Computed values

Compound; Space group; Case; Method; Result
magnesium tantalate (MgTa₂O₆); P321, trigonal; negative charge carriers (e⁻); HSE06 with spin–orbit coupling; "absolute Seebeck coefficient S(T = 300 K) at doping level N = 1e+18 cm⁻³ -657 uV/K; absolute Seebeck coefficient S(T = 300 K) at doping level N = 1e+19 cm⁻³ -459 uV/K; absolute Seebeck coefficient S(T = 300 K) at doping level N = 1e+20 cm⁻³ -260 uV/K; absolute Seebeck coefficient S(T = 300 K) at doping level N = 1e+21 cm⁻³ -72 uV/K"
dicalcium ferrite (Ca₂Fe₂O₅); Pnma, orthorhombic; T/K = 600; r2SCAN+U; "κ_lat (a axis) 2.1 W/(m·K); lattice thermal conductivity along the b axis 2.4 W/(m·K); lattice thermal conductivity κl in the c direction 2.3 W/(m·K)"
Sr2YBiO6; P21/c; -; DFT-r2SCAN; "r.m.s. amplitude of vibration of strontium parallel to the a axis at 298 K 0.087 Å; rms displacement of Sr along the b axis at 298 K 0.086 Å; u_rms,∥c(Sr, 298 K) 0.089 Å; r.m.s. amplitude of vibration of yttrium parallel to the a axis at 298 K 0.065 Å; rms displacement of Y along the b axis at 298 K 0.063 Å; u_rms,∥c(Y, 298 K) 0.065 Å"
silver chromium disulfide (AgCrS₂); R3m, rhombohedral; -; r2SCAN and PBEsol+U; "piezoelectric stress coefficient e33 maximized over crystal orientation 0.46 C/m2; largest longitudinal piezoelectric modulus d 6.2 pC/N; maximum piezoelectric strain constant in shear 12.4 pC/N; magnitude of the hydrostatic piezoelectric coefficient dh 1.2 pC/N; largest longitudinal open-circuit electric field per unit uniaxial stress 35.2 mV m/N; maximum k_t² 0.9 %"